Simulation summary

monoclinic (P21/c) HfO2 with Nd on 6.25% of the cation sites and compensating vacancies on 1.56% of the O sites, stress-free, one quasi-random Hf30Nd2O63 cell | r2SCAN+rVV10 | effective coordination number (ECN) of Nd: 6.2 | mean bond distance of Nd to its bonded neighbours: 2.314 Å | effective coordination number (ECN) of Hf: 6.6 | mean bond distance of Hf to its bonded neighbours: 2.126 Å | effective coordination number (ECN) of O: 3.4 | mean bond distance of O to its bonded neighbours: 2.133 Å
ZnPd$_{5}$P (space group P4/mmm), (110) single crystal, in-plane transport perpendicular to [1-10], fully diffuse surface scattering (p = 0) | r2SCAN + a Boltzmann size-effect model (remark: not checked against measurements; its bulk resistivity comes from a calculation that missed its lab check) | ρ(295 K) of a square wire, w = h = 5 nm: 26.9 micro-ohm cm | ρ(295 K) of a square wire, w = h = 10 nm: 19.2 micro-ohm cm | ρ(295 K) of a square wire, w = h = 20 nm: 15.1 micro-ohm cm
surface reaction H$_{2}$(ad) → 2 H(ad) on Rh(111) with coadsorbed CO (9.9 nm⁻²), 1.01 nm² of surface per periodic cell | harmonic transition-state theory on r2SCAN+rVV10//rev-vdW-DF2 (remark: the same calculation in rev-vdW-DF2 missed its lab check on clean surfaces' barriers; the slab's lower magnetic state isn't used) | log10(k$_{1}$/s⁻¹), forward step, T = 200 °C: 13.0 | log10(k$_{1}$/s⁻¹), forward step, T = 300 °C: 13.0 | log10(k$_{1}$/s⁻¹), forward step, T = 400 °C: 13.0 | log10(k$_{rev}$/s⁻¹) at 300 °C, per site at unit coverages: 8.3 | log10 of the reactive sticking coefficient at 300 °C, neglecting site blocking by the layer: -0.1
Si(100)-2×1 with both atoms of every dimer capped by a single H, reaction Si-H* + SiHCl3 → Si-SiHCl2* + HCl (ligand exchange on a hydrogen-ended surface), cell cross-section 1.18 nm² parallel to the surface | transition-state theory on HSE06-D3(BJ)//r2SCAN+rVV10 (remark: not checked against measurements) | log10 of the reaction rate per free site in s⁻¹ from the gas at 1 Torr and 100 °C: -18.1 | log10 of the reaction rate per free site in s⁻¹ from the gas at 1 Torr and 200 °C: -13.9 | log10 of the reaction rate per free site in s⁻¹ from the gas at 1 Torr and 300 °C: -11.1 | log10 of the reaction rate per free site in s⁻¹ from the gas at 1 Torr and 400 °C: -9.2 | log10 of the surface reaction rate constant in s⁻¹, starting from the adsorbed state, at 100 °C: -12.0 | log10 of the surface reaction rate constant in s⁻¹, starting from the adsorbed state, at 200 °C: -6.8
pristine (110) facet of Mo, ordered monolayer of the carboxylic acid C3H6O2 (R-COOH → RCOO* + ½ H2, R = ethyl), molecular coverage 4.09 nm⁻², 2 per periodic cell | BEEF-vdW on rev-vdW-DF2 geometries (remark: this kind of calculation missed its lab check; such changes were mostly too negative; a carboxylate has bent over, and binds through its carbon too) | overlayer-induced change in work function ΔW: -0.70 eV
non-crystalline SiO$_{2}$ with 4.1 surface OH groups per square nanometer, reaction O-H* + AlMe3 → O-AlMe2* + CH4 (AlMe3 = trimethylaluminium) at a full inhibitor layer of (dimethylamino)trimethylsilane (bound by SiMe3(NMe2) + H* → SiC3H9* + C2H7N; 2.8 per nm²), 1.45 nm² surface unit cell, gas-phase pressure of 10 Pa | transition-state theory on HSE06-D3(BJ)//r2SCAN+rVV10 (remark: not checked against measurements; one patch of a glass that a learned potential made; the slab has a lower form; with estimated vibrations) | Arrhenius parameter E$_{a}$ for the rate constant from the adsorbed state at 250 °C: 1.14 eV | log10 of the surface reaction rate constant relative to the adsorbed state, k in s⁻¹, T = 250 °C: -2.7 | log10 of the reverse rate constant in s⁻¹ at 250 °C: -11.3 | log10 of the fraction of impinging molecules that react at 250 °C: -13.7
Al$_{2}$Pt (space group Fm-3m), V_Pt-V_Al divacancy | PBEsol + transition-state theory with r2SCAN vibrations (remark: the same calculation in r2SCAN missed its lab check on diffusion in compounds) | base-10 logarithm of the defect diffusivity in cm²/s at 300 °C: -11.0
short-circuited Cu(111)/Pca2_1-Hf$_{0.5}$Zr$_{0.5}$O$_{2}$(001)/Cu(111) heterostructure, 8 cation layers thick, ordered alloy, fcc Cu strained to match the film, abrupt interfaces, single domain, polarization relative to cubic fluorite | LDA on r2SCAN+rVV10 geometries (remark: the same calculation in r2SCAN+rVV10 missed its lab check; includes any change in the interface's bonding) | change in the interfacial barrier E$_{C}$ − E$_{F}$ on ferroelectric switching (P away from minus toward the electrode): -0.40 eV
isolated neutral In–In atom pair, lowest-energy spin-unrestricted solution found | scalar-relativistic r2SCAN | net unpaired electron count at an internuclear distance of 0.9 Å: 0.00 | net unpaired electron count at an internuclear distance of 1 Å: 0.00 | net unpaired electron count at an internuclear distance of 1.2 Å: 2 | net unpaired electron count at an internuclear distance of 1.3 Å: 2 | net unpaired electron count at an internuclear distance of 1.4 Å: 2 | net unpaired electron count at an internuclear distance of 1.5 Å: 2
W5/W(110), adsorbed without reacting with the surface | RPBE (remark: the same calculation in r2SCAN+rVV10 missed its lab check) | energy of the heaped or upright form less the flat-lying form: 1.52 eV
the aqueous cleavage of the Si-O bond of Si(CH2SiH3)(OH)2-OSiH3 (a cluster model of a low-k film or a silane's monolayer) by HF2⁻, 3 further explicit waters, etchant at 1 mol/L, associative path | ωB97M-V/C-PCM//B3LYP-D4 (remark: this method missed its lab check; a lower path may exist) | ΔG‡(25 °C, largest rise from reactants or any earlier minimum): 87.2 kJ mol⁻¹ | log10 of the reaction rate per bond in 1/s from the Eyring equation at 25 °C with 1 M etchant: -2.5
amorphous In-Zn oxide (In:Zn = 1:2), Zn atom (bonded to 4 O at 1.93 to 2.10 Å), defect-free, quenched sample 2 | r²SCAN (remark: such values missed their lab check; a learned potential made the glass; the sign means little, as η is near 1) | ⁶⁷Zn C_Q: 17.9 MHz | η$_{Q}$: 0.97